DFT results

Task: estimate the HISS+SOC result for the (001) surface of Cs3H2F (Immm) (19.6 Å film).
Answer: electron affinity 0.60 eV

Q: What does TASK give for the (11-20) facet of SrMg2As2 (strontium magnesium arsenide) (P-3m1) (d_slab = 17.6 Å)?
A: The electron affinity is 1.68 eV.